Simulation summary

Task: estimate the r2SCAN result for ZrNbCu2Ge4 [No. 99].
Answer: resistivity times mean free path along worst axis 82.4 ×10⁻¹⁶ Ω m²

Task: estimate the r2SCAN result for La4ScMg [No. 123].
Answer: resistivity times mean free path along worst axis 32.9 ×10⁻¹⁶ Ω m² and spin polarisation of current 22 %

Q: What does r2SCAN give for ZrPt2Ag [No. 139]?
A: The resistivity times mean free path along worst axis is 18.4 ×10⁻¹⁶ Ω m².

Task: estimate the r2SCAN result for MgRuSi2 [No. 63].
Answer: resistivity times mean free path along worst axis 62.1 ×10⁻¹⁶ Ω m²

Q: What does r2SCAN give for Zr5Pb3P [No. 193]?
A: The resistivity times mean free path along worst axis is 33.8 ×10⁻¹⁶ Ω m².

Q: What does r2SCAN give for Ba2Mg3In [No. 166]?
A: The resistivity times mean free path along worst axis is 21.5 ×10⁻¹⁶ Ω m².

Task: estimate the r²SCAN+rVV10 result for GeTaS3 [Pnma].
Answer: resistivity times mean free path along worst axis 456 ×10⁻¹⁶ Ω m²

Q: What does r²SCAN+rVV10 give for Bi3TeSe3 [P21/m]?
A: The resistivity times mean free path along worst axis is 210 ×10⁻¹⁶ Ω m².

Q: What does r2SCAN give for HfTi2Zn [No. 123]?
A: The resistivity times mean free path along worst axis is 25.0 ×10⁻¹⁶ Ω m².

Task: estimate the r2SCAN result for La12Ni5In [No. 71].
Answer: resistivity times mean free path along worst axis 32.6 ×10⁻¹⁶ Ω m²

Task: estimate the r2SCAN result for CeNiC2 [No. 38].
Answer: resistivity times mean free path along worst axis 39.8 ×10⁻¹⁶ Ω m²

Task: estimate the r2SCAN result for Zr3Pt2CuAl3 [No. 189].
Answer: resistivity times mean free path along worst axis 65.8 ×10⁻¹⁶ Ω m²

Task: estimate the r²SCAN+rVV10 result for Ba2AuAt [R-3m].
Answer: resistivity times mean free path along worst axis 343 ×10⁻¹⁶ Ω m²

Task: estimate the r2SCAN result for Sc2InGa2 [No. 127].
Answer: resistivity times mean free path along worst axis 18.8 ×10⁻¹⁶ Ω m²

Q: What does r2SCAN give for ordered In4.5Ga0.5Bi [No. 123]?
A: The resistivity times mean free path along worst axis is 12.7 ×10⁻¹⁶ Ω m².

Q: What does r2SCAN give for CrRh6Zn [No. 123]?
A: The resistivity times mean free path along worst axis is 12.0 ×10⁻¹⁶ Ω m².

Task: estimate the r2SCAN result for Sr2MgZn7 [P-4m2].
Answer: resistivity times mean free path along worst axis 17.7 ×10⁻¹⁶ Ω m²

Task: estimate the r2SCAN result for MoNi2Rh6 [No. 12].
Answer: resistivity times mean free path along worst axis 10.2 ×10⁻¹⁶ Ω m² and spin polarisation of current -8 %

Q: What does r2SCAN give for Y2Ni2Si3 [No. 63]?
A: The resistivity times mean free path along worst axis is 38.5 ×10⁻¹⁶ Ω m².

Task: estimate the r2SCAN result for La2AuSn [Amm2].
Answer: resistivity times mean free path along worst axis 37.0 ×10⁻¹⁶ Ω m²

Task: estimate the r2SCAN result for LaMgSi2 [No. 141].
Answer: resistivity times mean free path along worst axis 57.9 ×10⁻¹⁶ Ω m²

Q: What does r²SCAN+rVV10 give for CsPdNpSe3 [No. 63]?
A: The resistivity times mean free path along worst axis is 944 ×10⁻¹⁶ Ω m² and the spin polarisation of current is 34 %.

Task: estimate the r2SCAN result for Mg2Pd6Au [P42/mnm].
Answer: resistivity times mean free path along worst axis 30.7 ×10⁻¹⁶ Ω m²

Q: What does r2SCAN give for NiZn2In [Cmcm]?
A: The resistivity times mean free path along worst axis is 18.6 ×10⁻¹⁶ Ω m².